Computed values

Crystal	Case	Theory	Remark	Result
amorphous Si₃N₄ with surface densities of 4.3 NH₂ and 4.3 NH per nm²	reaction N-[C3H7Cl2Si]* + Hf(NMe2)4 → N-Hf(NMe2)3* + [C3H7Cl2Si]NMe2 (Hf(NMe2)4 = tetrakis(dimethylamido)hafnium) at a full inhibitor layer of trichloro(propyl)silane (bound by Si(nPr)Cl3 + H* → SiC3H7Cl2* + HCl; 2.6 per nm²), surface cell area 1.16 nm², p = 10 Pa	transition-state theory on ωB97M-V//r²SCAN+rVV10	not checked against measurements; from a constrained structure, not a true saddle; its edge-sharing tetrahedra may be unusually reactive; one patch of a glass that a learned potential made; the final products' energy is unknown; the slab has a lower form; with estimated vibrations	log10 of the net rate per site in s⁻¹ at 150 °C, ignoring competing reactions -62.5; log10 of the net rate per site in s⁻¹ at 250 °C, ignoring competing reactions -51.8; log10 of the net rate per site in s⁻¹ at 350 °C, ignoring competing reactions -44.6
OH-terminated amorphous SiO₂ (4.1 OH nm⁻²)	reaction [C5H13O2Si]* + Ru(tmm)(CO)3 → [C5H13O2Si]Ru(tmm)(CO)2* + CO (Ru(tmm)(CO)3 = tricarbonyl(trimethylenemethane)ruthenium) at a full inhibitor layer of trimethoxy(propyl)silane (bound by Si(nPr)(OMe)3 + H* → SiC5H13O2* + CH4O; 2.8 per nm²), surface cell area 1.45 nm², p = 10 Pa	transition-state theory on HSE06-D3(BJ)//r²SCAN+rVV10	not checked against measurements; an unconfirmed saddle; one patch of a glass that a learned potential made; the separated products may be too high; the slab has a lower form; with estimated vibrations	log10 of the net rate per site in s⁻¹ at 150 °C, ignoring competing reactions -18.2; log10 of the net rate per site in s⁻¹ at 250 °C, ignoring competing reactions -15.0; log10 of the net rate per site in s⁻¹ at 350 °C, ignoring competing reactions -12.9
TiN(111), with a full layer of O in the places of the next N, and H on one O in three, carrying the product of Mo(CO)6 → Mo(CO)5* + CO	reaction Mo(CO)5* + H2 → MoH(CO)5* + H* (with that H on an atom that held the fragment), surface cell area 0.93 nm², p = 10 Pa	transition-state theory on r²SCAN+rVV10	not checked against measurements; other bonds change too; the precursor's own reaction is doubtful; the product can fall back, so it assumes a further step that takes 1 s; the saddle may be that of another motion; with estimated vibrations	log10 of the net rate per site in s⁻¹ at 150 °C, ignoring competing reactions -14.7; log10 of the net rate per site in s⁻¹ at 250 °C, ignoring competing reactions -13.4; log10 of the net rate per site in s⁻¹ at 350 °C, ignoring competing reactions -12.6; log10 of the net rate per site in s⁻¹ at 450 °C, ignoring competing reactions -12.0
bare tungsten(110)	reaction Mo(CO)6 → Mo(CO)5* + CO* at a full inhibitor layer of butyl(dimethylamino)dimethylsilane (bound by SiMe2(nBu)(NMe2) → SiC8H20N* + ½ H2; 2.0 per nm²), less one molecule per cell,, surface cell area 1.48 nm², p = 10 Pa	transition-state theory on optB88-vdW//r²SCAN+rVV10	not checked against measurements; from a constrained structure, not a true saddle; its electronic state is in doubt; with estimated vibrations	log10 of the net rate per site in s⁻¹ at 150 °C, ignoring competing reactions 4.2; log10 of the net rate per site in s⁻¹ at 250 °C, ignoring competing reactions 4.2; log10 of the net rate per site in s⁻¹ at 350 °C, ignoring competing reactions 4.1